DFT results

compound	symmetry	case	theory	remark	result
Te diffusion in fcc Rh (bulk)	-	-	GGA-PBEsol	the same calculation in r2SCAN missed its lab check	relative energy of substitutional Te, referenced to the most stable Te state there 0.00 eV; relative stability of the Te_Rh–V_Rh pair (energy above the most stable Te state there) 1.45 eV
reaction IrCl(CO)3* → IrCl(CO)2* + CO* on Si-terminated IrSi(011) (axes b < a < c) precovered with 7.6 I per nm²	-	in-plane cell area 1.57 nm²	optB88-vdW//rev-vdW-DF2	the same calculation in rev-vdW-DF2 missed its lab check on clean surfaces' barriers; no saddle was found on the path	proposed-path barrier height above the adsorbed initial state 0.70 eV; E_a,app along the proposed path (gas-phase reactant as reference) -0.05 eV
Ge(111):H with one H per top Ge	-	etch step (*Ge)GeCl3 + Cl(g) → *Ge• + GeCl4(g) (Cl• breaking the last Ge-Ge back bond), surface area of 1.25 nm² per cell	HSE06-D3(BJ)//r2SCAN+rVV10	this method missed its lab check on barriers; a barrierless path may exist; any barrier to the etchant's arrival is left out; its electronic state is in doubt; semilocal DFT tends to lower or remove radicals' barriers; the saddle covers only a later part of the step; without the halogen atom's spin-orbit coupling	energy of the TS referenced to the separated reactants -0.88 eV
amorphous multicomponent oxide with In, Ga and Zn cations in a mole ratio of 3:2:1	-	O atom (bonded to 3 In; 3.03 Å from the defect) at an O vacancy (charge 0; the missing O was bonded to 2 In, 1 Ga and 1 Zn; nearest metals In at 1.7 Å, Ga at 1.8 Å, Zn at 2.2 Å, In at 2.4 Å and In at 3.4 Å)	HSE06 on r2SCAN geometries	such values missed their lab check; a learned potential made the glass	oxygen-17 quadrupolar coupling C_Q 5.27 MHz
the gas-phase protolysis Al(CH3)F2 + HF → AlF3 + CH4	-	-	ωB97M-V//ωB97X-D3(BJ)	this method missed its lab check on activation energies	enthalpy of activation at 298 K (singlet pathway, from separated reactants) -23.0 kJ/mol
wurtzite gallium(III) nitride	P6_3mc, #186	complex of gallium-site calcium and nitrogen-site sulfur, most favourable atomic arrangement for each defect charge	HSE06	not checked against measurements	relaxation volume at charge +1, Fermi level at the top of the valence band 22.8 Å³; trace of the relaxation volume tensor for q = +1, E_F at the CBM 28.9 Å³; strain derivative of the defect formation energy, dE_f/dε, for biaxial tension in the (001) plane, q = +1, E_F at the VBM -539 meV/%; strain sensitivity of the defect formation energy under [100] uniaxial tensile stress, signed minimum over orientations (q = +1, Fermi level at VBM) -185 meV/%; formation energy change per unit tensile strain under [100] uniaxial stress, highest value over orientations, q = +1, E_F at the valence band maximum -180 meV/%
bixbyite In2O3	Ia-3	Al on In's site next to Ga on In's site, charge +1, spin 1/2, on the In site with 6 O at a mean 2.18 Å and the In site with 6 O at a mean 2.19 Å, about C1 symmetry, nucleus: O with 4 In at 2.12 to 2.27 Å, 2.71 Å from the atom with the most spin	HSE06	-	¹⁷O hyperfine coupling (A_xx + A_yy + A_zz)/3 -8.11 MHz; axial component of the ¹⁷O hyperfine tensor, (A∥ − A_iso)/2 -10.5 MHz; eQV_zz/h at the ¹⁷O nucleus -1.43 MHz; η 0.66; N↑ − N↓ in the atom's Voronoi cell 0.057 electrons; spin-up minus spin-down s occupation in the atom's PAW sphere 0.002 electrons
amorphous In-Ga-Zn oxide (In:Ga:Zn = 2:3:1)	-	Ga atom (bonded to 4 O; 2.45 Å from the defect) at interstitial H (charge -1; as a hydroxyl; nearest metals Ga at 2.4 Å, Ga at 2.5 Å, In at 2.6 Å, Ga at 2.8 Å and In at 3.2 Å)	HSE06 on r2SCAN geometries	such values missed their lab check; a learned potential made the glass; the structure isn't a minimum in HSE06; metals trap two of the electrons, and in HSE06 such forms are almost never as stable as charge +1	⁷¹Ga quadrupole coupling C_Q (eQV_zz/h) 20.5 MHz